{"formula": "La2AlSn2", "sg": "C2/m, no. 12", "xc": "r2SCAN meta-GGA", "permittivity at 633 nm (ε1)": 4.5, "permittivity at 633 nm (ε2)": 20}
{"formula": "Ba2Ru4Ge3As", "sg": "Amm2, no. 38", "xc": "r2SCAN meta-GGA", "permittivity at 633 nm (ε1)": 6.4, "permittivity at 633 nm (ε2)": 12}
{"formula": "Nb3Ru4Al", "sg": "P4/mmm", "xc": "r2SCAN meta-GGA", "permittivity at 633 nm (ε1)": 13, "permittivity at 633 nm (ε2)": 28}
{"formula": "SrYIn2", "sg": "P4/mmm, no. 123", "xc": "r2SCAN meta-GGA", "permittivity at 633 nm (ε1)": -4.3, "permittivity at 633 nm (ε2)": 25}
{"formula": "Ca2PdGa3", "sg": "Cm, no. 8", "xc": "r2SCAN meta-GGA", "permittivity at 633 nm (ε1)": -3.8, "permittivity at 633 nm (ε2)": 20}
{"formula": "La2IrGe3", "sg": "Fmmm, no. 69", "xc": "r2SCAN meta-GGA", "permittivity at 633 nm (ε1)": 6.3, "permittivity at 633 nm (ε2)": 17}
{"formula": "Mg3Sn4", "sg": "R-3m, no. 166", "xc": "r2SCAN meta-GGA", "permittivity at 633 nm (ε1)": -21, "permittivity at 633 nm (ε2)": 4.9}
{"formula": "LiY4Se5", "sg": "I4/m, no. 87", "xc": "r2SCAN meta-GGA", "permittivity at 633 nm (ε1)": -1.5, "permittivity at 633 nm (ε2)": 1.7}
{"formula": "Y3Ag3SnSe8", "sg": "R-3m", "xc": "r2SCAN+rVV10", "permittivity at 633 nm (ε1)": 9.8, "permittivity at 633 nm (ε2)": 0.73}
{"formula": "NaPtF6", "sg": "R-3, no. 148", "xc": "r2SCAN meta-GGA", "permittivity at 633 nm (ε1)": 4.3, "permittivity at 633 nm (ε2)": 0.27}
{"formula": "Nb6PdAu", "sg": "Pm-3, no. 200", "xc": "r2SCAN meta-GGA", "permittivity at 633 nm (ε1)": -6.2, "permittivity at 633 nm (ε2)": 33}
{"formula": "Na2Cu2S3", "sg": "C2/m", "xc": "r2SCAN meta-GGA", "permittivity at 633 nm (ε1)": 4.1, "permittivity at 633 nm (ε2)": 3.0}
{"formula": "211 MAX phase vanadium aluminium carbide", "xc": "r2SCAN meta-GGA", "permittivity at 633 nm (ε1)": 8.8, "permittivity at 633 nm (ε2)": 14}
{"formula": "Nb8Ni2PdSb4", "sg": "I-42m", "xc": "r2SCAN meta-GGA", "permittivity at 633 nm (ε1)": 4.1, "permittivity at 633 nm (ε2)": 23}
{"formula": "MgTaFe4", "sg": "F-43m, no. 216", "xc": "r2SCAN meta-GGA", "permittivity at 633 nm (ε1)": 1.3, "permittivity at 633 nm (ε2)": 25}
{"formula": "Nb12Sn3Ge", "sg": "Pmmm, no. 47", "xc": "r2SCAN meta-GGA", "permittivity at 633 nm (ε1)": 2.2, "permittivity at 633 nm (ε2)": 25}